Calculated properties

hybrid DFT (HSE06) gives a neutral Al-site vacancy (V$_\text{Al}$) in Y$_3$IrAl$_3$SnGe (P3) (27-atom supercell) a mean density of states in a window of roughly ±0.4 eV centred on E$_F$ of 0.271 states/eV per atom.
hybrid DFT (HSE06) gives La2YBiTe2 (C2) a mean density of states in a window of roughly ±0.4 eV centred on E$_F$ of 0.451 states/eV per atom and an Y$_3$BiTe$_2$–La$_3$BiTe$_2$ mixing energy (Immm endmembers as reference) of 9.703 meV per atom.